First-principles data

compound	system	method	remark	Arrhenius activation energy of the reaction from the adsorbed state (250 °C) [eV]	log10 of the prefactor of the reaction from the adsorbed state in s⁻¹ (250 °C)	log10 of the rate constant of the reaction from the adsorbed state in s⁻¹ (250 °C)	log10 of the reverse rate constant in s⁻¹ (250 °C)	log10 of the reaction probability per collision (250 °C)
TiN(111), with a full layer of O in the places of the next N, and H on one O in three	reaction O-H* + AlMe3 → O-AlMe2* + CH4 (AlMe3 = trimethylaluminium), 0.93 nm² cell, gas at 10 Pa	transition-state theory on r²SCAN+rVV10	this method missed its lab check on sticking probabilities	0.11	13.0	11.9	4.9	0.0